Computed values

CH₃CH₂OH* → CH₃CHOH* + H* on Mo(110) precovered with 1.7 C₆H₆/nm², surface cell area 1.75 nm² by harmonic transition-state theory on RPBE//rev-vdW-DF2 (remark: the reactant is unbound in this method, so this means little) -> log10 of the forward rate constant in s⁻¹ (200 °C) 4.6, log10 of the forward rate constant in s⁻¹ (300 °C) 6.0, log10 of the forward rate constant in s⁻¹ (400 °C) 7.0
diamond cubic Si (Fd-3m), Se on Si's site next to Zn on Si's site, net spin 1 μB at charge +1 and 0 μB at charge 0 by HSE06 + one-dimensional multiphonon theory (remark: from an extrapolated curve; such values missed their lab check badly, and real capture can be far faster) -> direct multiphonon capture cross-section at 300 K (hole capture at charge 0) 1.5e-14 cm², direct multiphonon capture cross-section at 150 K (hole capture at charge 0) 2e-14 cm², direct multiphonon capture cross-section at 450 K (hole capture at charge 0) 1.2e-14 cm², direct multiphonon capture coefficient at 300 K (hole capture at charge 0) 2.3e-07 cm³/s, activation energy of the capture cross-section near 300 K (hole capture at charge 0) -0.01 eV
alpha-Al₂O₃, substitutional Nb impurity at the Al site (Nb(Al)), total magnetic moment 2 μB for q = 0 and 3 μB for q = -1 by r²SCAN (remark: such energies were too low in their lab check) -> vertical emission energy if radiative (electron capture at charge 0) 0.71 eV, vertical photoionization energy (electron release from charge -1) 2.87 eV, vertical emission energy if radiative (hole capture at charge -1) 4.28 eV, vertical photoionization energy (hole release from charge 0) 6.44 eV
hydroxylated wurtzite ZnO(0001), with 5.6 bridging OH per nm², C atom (in C4H10In; bonded to 3 H and C; one of 2 alike) of the adsorbed product of the step O-H* + InEt3 → O-InEt2* + C2H6, coverage 0.92 per nm² by r2SCAN ΔSCF on r2SCAN+rVV10 geometries (remark: its lab check passed, but had no case like this; the slab has an unscreened polarization field; the slab's own field lowers the top's lines by roughly 0.2 eV against the substrate's; the product may have lower forms) -> core-level C 1s binding energy (from the vacuum level of the adsorbate-free surface, calibrated to one measured line) 288.17 eV
gas-phase oxidative addition of CH₃OH to MoI₄ to form MoH(CH₃O)I₄ by ωB97X-D3(BJ) (remark: spin-contaminated) -> activation entropy at 298 K and 1 bar (from separated reactants, singlet path) -155.0 J/(mol K), zero-point contribution to the activation enthalpy (from separated reactants, singlet path) -12.7 kJ/mol
O vacancy with added H and OH near the interface of GeO2 on Ge(001), distance from interface 1 into the amorphous GeO₂: 0.4 Å by r²SCAN (remark: one site in one model; this method missed its lab check) -> Ge-H bond length (charge state 0) 1.523 Å, harmonic Ge-H stretch wavenumber (charge state 0) 2143 cm-1, anharmonic Ge-H stretch wavenumber (charge state 0) 2075 cm-1, harmonic Ge-D stretch wavenumber (charge state 0) 1526 cm-1, anharmonic Ge-D stretch wavenumber (charge state 0) 1491 cm-1
amorphous HfO2 with 6.7 OH per nm², band of the O-H stretch of hydrogen-bonded OH bonded to two Hf (the higher in wavenumber of 2 such; one mode per cell) at the reacting site after the step O-HfCl3* + H2O → O-HfCl2(OH)* + HCl (earlier: HfCl4 binds at O-H and loses Cl as HCl), 1.2 nm² cell by GGA-PBEsol (remark: not checked against measurements; one small patch, and a learned potential made the glass; the product may have lower forms; rough, from few k-points) -> infrared intensity (per cell, summed over both in-plane directions) 1400 km/mol
zb-ZnS(110) with one H₂S per outermost Zn, 1/3 dissociated into SH + H, surface Zn atom (bonded to 3 S, and to S of the adsorbate; 2.1 Å below the adsorbate-free surface's top heavy atom) beside reacted EtSH (bonded to the surface, from which H2S came loose), θ = 0.82 nm⁻² by r2SCAN ΔSCF on r2SCAN+rVV10 geometries (remark: its lab check passed, but had no case like this; the surface is metastable, as it has a lower form; other products may be lower) -> core-level Zn 2p3/2 binding-energy shift (relative to the substrate's own line) -0.07 eV, initial-state part of the Zn 2p3/2 shift (relative to the substrate's own line) -0.18 eV, final-state (screening) part of the Zn 2p3/2 shift (relative to the substrate's own line) 0.11 eV
O at an interstitial site in amorphous In-Zn oxide (In:Zn = 1:1 at. ratio) by HSE06 (relaxed in HSE06) (remark: a learned potential made the glass; not checked against measurements, and a related check on crystals missed) -> standard deviation over sites of the transition level (0/-2) 0.13 eV, standard deviation over sites of the transition level above valence band (0/-2) 0.14 eV
the second intermediate in the aqueous cleavage of the Si-O bond of SiF3-OZr(OH)3 (a cluster model of a silicate of Zr) by HF with H3O⁺, 3 further explicit waters, etchant at 1 mol/L, its parts already together, associative path; at this point: adduct by ωB97M-V/SMD//B3LYP-D4 -> Si-O Wiberg bond order (bond to the leaving group) 0.63, intrinsic atomic orbital charge on the central Si 2.06 e, intrinsic atomic orbital charge on the leaving O -0.85 e
polar Pca2₁ Hf₀.₅Zr₀.₅O₂ containing Mg on 6.25% of cation sites together with compensating O-site vacancies on 3.12% of O sites, biaxially strained (0%) (001) film, single Hf₁₅Zr₁₅Mg₂O₆₂ SQS, coherent polarization reversal through the tetragonal structure by HSE06 on r2SCAN+rVV10 geometries (remark: not checked against measurements; the tetragonal structure is distorted) -> switching barrier 36.3 meV per formula unit
aqueous etch step in which H2O, aided by the F⁻ ion, breaks the Si-O bond of the SiO₂ model cluster Si(OSiH₃)₂F-OSiH₃, associative attack at 1 molar etchant, with 3 more water molecules included explicitly by ωB97M-V/SMD//B3LYP-D4 (remark: this method missed its lab check) -> Gibbs energy of the fourth intermediate relative to the separated reactants (adduct, 25 °C) 39.6 kJ/mol, Gibbs energy of the fourth transition state relative to the separated reactants (Si-O breaks, 25 °C) 46.3 kJ/mol
one fluorine atom introduced into the amorphous TiN structure, ensemble average over cells by r²SCAN (remark: not checked against measurements; the glass itself settled at a site, which makes this unsure; a most stable site has a host atom moved to another place, and a lower one may have been missed; a cell of the glass isn't fully settled; a learned potential made the glass) -> zero-point correction to the solution energy at the most stable site (from F2 gas) 0.02 eV
Zn₂SnO₄ (P₄₁₂₂) with Ti at 1.5×10²¹ cm⁻³ on 6.25% of Zn sites, neutral dopant in a periodic supercell, site coordinated by 6 O, undoped r2SCAN lattice parameters, site symmetry 2, without SOC by LAK on r2SCAN geometries (remark: the same calculation in HSE06 missed its lab check) -> rise of the absorption edge (undoped host with as many electrons in rigid bands) 1.357 eV, optical effective mass (undoped host with as many electrons in rigid bands) 0.466 m_e, unscreened plasma energy (undoped host with as many electrons in rigid bands) 2.14 eV
P21/c Hf₀.₅Zr₀.₅O₂ with 6.25% of the cations replaced by Sr, charge-balanced by O vacancies at 3.12% site concentration, in-plane lattice fixed to the polar phase's (001) plane at +2% biaxial strain, most stable orientation of this phase, one Hf₁₅Zr₁₅Sr₂O₆₂ special quasirandom structure by r²SCAN (remark: not checked against measurements) -> energy relative to the polar Pca21 film -52.8 meV per formula unit
bare monoclinic ZrO2(-111), C atom (bonded to 3 H and N; C-N 1.45 Å; one of 7 alike) of intact adsorbed Zr(NMe2)4, coverage 0.75 per nm² by r2SCAN on r2SCAN+rVV10 geometries (remark: at best metastable, as a reacted form is lower) -> Bader charge of C (ground state) 0.37 e, Bader charge of C (with the core hole, counting its charge) -0.76 e, adsorbate's gain of Bader electrons with the core hole (which overstates the charge transfer) 0.17, range of the initial-state C 1s shifts over the like atoms (highest less lowest) 0.19 eV
Co(0001)/w-Al₀.₆₇Sc₀.₃₃N(0001)/Co(0001) junction in short circuit, 8 cation planes thick, ordered alloy with zigzag chains of the rarer cation, hcp Co strained to fit the film, abrupt single-domain model, planes counted from the interface that the polarization points away from by r2SCAN+rVV10 (remark: not checked against measurements; an electrode reconstructed) -> mean cation Bader charge in cation plane 7 2.23 e, mean cation Bader charge in cation plane 8 2.13 e
CdTe (F-43m) with Al on 6.25% of the Cd sites (9.0×10²⁰ cm⁻³), periodic array of neutral dopants, at the undoped r2SCAN+rVV10 lattice, no spin-orbit coupling by LAK on r2SCAN geometries (remark: the same calculation in HSE06 missed its lab check) -> computed change in the band gap (undoped host with as many electrons in jellium) -0.008 eV
RuSi (Pm-3m), dissolved Rh, rich limits set by the pure elements or spontaneous vacancies, ignoring other compounds by PBEsol on r2SCAN geometries (remark: not checked against measurements) -> equilibrium activation energy of diffusion as an interstitial, from its most stable site (Ru-rich) 7.83 eV, equilibrium activation energy of diffusion as an interstitial, from its most stable site (Si-rich) 8.75 eV
InP (F-43m) with Sn on 3.12% of the P sites (6.1×10²⁰ cm⁻³), periodic array of neutral dopants, at the undoped r2SCAN+rVV10 lattice, no spin-orbit coupling by LAK on r2SCAN geometries (remark: not checked against measurements; its carriers are neither clearly free nor bound; the valence band edge is ill-defined) -> shift on doping of the lowest level into which the valence band edge splits (minority spin) -0.281 eV, spectral weight of the lowest level into which the valence band edge splits (minority spin) 46 %, shift on doping of the second-lowest level into which the valence band edge splits (minority spin) 0.421 eV, spectral weight of the second-lowest level into which the valence band edge splits (minority spin) 52 %
Ni(CH3)Cl adsorbed on Ni(111) by RPBE//rev-vdW-DF2 (remark: the same calculation in rev-vdW-DF2 missed its lab check) -> formation energy (against Ni(s), CH4(g), HCl(g) and H2(g)) 0.73 eV
W (Pm3̄n), I interstitial migration by r2SCAN + harmonic transition-state theory (remark: not checked against measurements; the small cell strains the interstitial, raising its energy; the small cell strains the saddle, raising its energy; most of the impurity would be trapped at vacancies, so a measured diffusivity would be lower) -> log10 of the diffusivity in m²/s (100 °C) -17.3, log10 of the diffusivity in m²/s (400 °C) -12.7, log10 of the diffusivity in m²/s (800 °C) -10.6, activation energy of diffusion (Arrhenius slope at 400 °C) 0.76 eV, log10 of the diffusion prefactor D0 in m²/s (400 °C) -7.0
rhombohedral TiBaO₃ (R3m), substitutional Gd impurity at the Ba site (Gd(Ba)), using elemental reference phases for the atomic chemical potentials by r2SCAN with HSE06 band edges (remark: the guest's 4f shell is frozen; not checked against measurements) -> formation energy with Fermi level in mid gap -1.67 eV, most stable charge with Fermi level in mid gap 1 e
bare Ir(111) surface, C atom (in C6H14NSi; bonded to H, N and 2 C; one of 2 alike) of reacted SiH3(NiPr2) (split into C6H14NSi (on Ir) and 3 × H (on Ir)), θ = 0.98 nm⁻² by PBEsol ΔSCF on r2SCAN+rVV10 geometries (remark: not checked against measurements; other products may be lower; the hole is probably overscreened in this small cell; a charge-transfer final state, so the main line may lie higher) -> core-level C 1s binding-energy shift (relative to C bonded to H, N and 2 C in gaseous SiH3(NiPr2), after adding the adsorbate-free surface's work function) 0.16 eV
second transition state (TS2) on the pathway in which HF₂⁻ attacks Zr(OH)₃-OZr(OH)₃ (a cluster representing ZrO₂) in water and breaks its Zr–O bond, no further explicit waters, etchant at 1 mol/L, a path on which the metal first binds the new group; at this point: Zr-F forms by B3LYP-D4/C-PCM -> Zr-O distance (bond to the leaving group) 1.940 Å, magnitude of the imaginary frequency 93 cm-1, Zr-F distance (forming bond) 3.161 Å, angle between the forming bond and the bond to the leaving group 81 degrees
otherwise clean InN(101̄0) surface, reaction H2(g) + C2H5* → H* + C2H6(g) (exchange with a surface group; the molecule's H atom bonds to the surface group's C atom, and the rest of the molecule stays on the surface) at a surface In atom, with an H-terminated N neighbour, 1.61 nm² supercell by rev-vdW-DF2//r2SCAN+rVV10 (remark: not checked against measurements) -> adsorption energy before reaction (negative if bound) -0.10 eV, reaction energy (from the separated reactants to the separated products) 0.16 eV, reaction energy (from the separated reactants to the adsorbed products, before desorption) -0.13 eV, desorption energy of the gaseous product 0.29 eV
Si2N2O (Cmc21), C on N's site next to C on N's site, charge -1, spin 1/2, about C1 symmetry, nucleus: O with 2 Si at 1.61 to 1.63 Å, 2.79 Å from the atom with the most spin by HSE -> net p spin on the atom (in its PAW sphere) 0.009 electrons
gaseous SbH2(NMe2), name: (dimethylamido)dihydridoantimony by binary-encounter-Bethe (BEB) theory on Hartree-Fock orbitals with an ωB97M-V threshold (remark: this method missed its lab check) -> peak total electron-impact ionization cross section 13.2 Å²
clean Ge(001)-(2×1) apart from the reaction site, reaction AsH2* → AsH* + H* (decomposition of an adsorbed fragment; the group's H moves to a surface Ge atom that is three or more bonds from its site, and its As atom bonds to a surface Ge atom that is two bonds from its site) at the two atoms of one dimer (Ge-AsH2 and Ge-H), 2.56 nm² surface cell by r2SCAN+rVV10 (remark: this method missed its lab check on barriers; a lower path may exist; other bonds change too; the saddle covers only part of the step) -> activation barrier 1.92 eV
Ti₃SiC₂ (P6₃/mmc), Na diffusion by exchange with a vacancy, on the Si sublattice, in a pair with one Si vacancy by optB86b-vdW on r2SCAN geometries (remark: the same calculation in r2SCAN missed its lab check) -> activation energy of diffusion at a fixed vacancy concentration 0.94 eV
shorted capacitor of polar (Pca21) Hf0.5Zr0.5O2 (001) on Ti-ended TiN(111) and under Ta(110), 8 cation planes thick, ordered alloy, rock-salt TiN and bcc Ta strained to fit the film, abrupt single-domain model, polarization counted from cubic fluorite, polarized toward the top interface by r2SCAN+rVV10 (remark: the same calculation in HSE06 missed its lab check) -> electron barrier (interface that the polarization points away from) 1.00 eV, electron barrier (interface that the polarization points toward) 1.72 eV, hole barrier (interface that the polarization points away from) 3.63 eV, hole barrier (interface that the polarization points toward) 2.91 eV
lattice diffusion of P in Cu by GGA-PBEsol (remark: the same calculation in r2SCAN missed its lab check) -> energy of the substitutional P above the most stable state of P there 0.00 eV, energy of the pair of substitutional P and a vacancy on Cu sites above the most stable state of P there 1.01 eV, energy of the P interstitial or interstitialcy above the most stable state of P there 2.42 eV